DFT results

Q: What does HSE06@PBE give for a free-standing 2D crystal of MoO$_3$ (molybdenum trioxide)?
A: The VBM depth below vacuum is 9.6 eV.

Task: estimate the GGA-PBEsol result for a sheet of WMoS3Se (remark: doubtful).
Answer: VBM depth below vacuum 5.9 eV

Task: estimate the HSE06@PBE result for a free-standing 2D crystal of Sb$_2$Se$_2$Te (remark: doubtful).
Answer: VBM depth below vacuum 5.7 eV

Task: estimate the GGA-PBE result for a sheet of SnGeO4.
Answer: VBM depth below vacuum 8.4 eV

Q: What does HSE06 hybrid DFT give for a free-standing 2D crystal of TiSn$_2$S$_6$ (titanium tin sulfide)?
A: The VBM depth below vacuum is 7.0 eV.

Task: estimate the HSE06@PBE result for a sheet of In3GaSe4 (+1% biaxial strain in its plane).
Answer: VBM depth below vacuum 6.3 eV

Q: What does GGA-PBE give for a free-standing 2D crystal of ordered Hf$_{0.5}$Ti$_{0.5}$S$_2$ (biaxially strained in plane by +2%)?
A: The VBM depth below vacuum is 6.3 eV.

Q: What does r2SCAN meta-GGA give for a free-standing 2D crystal of Ga$_2$Ge$_2$S$_5$ (in the Sc$_2$Ge$_2$S$_5$ lattice)?
A: The VBM depth below vacuum is 5.7 eV.

Q: What does HSE06@PBE give for a sheet of ZrS2 (+4.8% uniaxial strain in its plane, at right angles to a shortest lattice vector, other dimensions held)?
A: The VBM depth below vacuum is 7.0 eV.

Q: What does GGA-PBEsol give for a free-standing 2D crystal of ordered Hf$_{0.4}$Zr$_{0.2}$Ti$_{0.4}$S$_2$ (uniaxial strain ε$_{yy}$ = -0.5%, y in-plane and ⊥ shortest lattice vector)?
A: The VBM depth below vacuum is 6.0 eV.

Task: estimate the SCAN result for a free-standing 2D crystal of KI (potassium iodide).
Answer: VBM depth below vacuum 6.0 eV